Computed values

perovskite SrTiO3 with 1 Zr for Ti in 4 formula units, (111) film at 0% biaxial strain, space group P1 by r2SCAN+rVV10 (remark: not checked against measurements; for one orientation of the dopants) => strain energy with respect to the stress-free structure 1.7 meV per formula unit, mean in-plane stress (positive for tension) 0.1 GPa
SrTiO3 in its perovskite form, epitaxial (111) film at +0.5% misfit strain, monoclinic Cc by DFT-LDA (remark: not checked against measurements) => strain energy with respect to the stress-free structure 3.2 meV per formula unit, mean in-plane stress (positive for tension) 1.4 GPa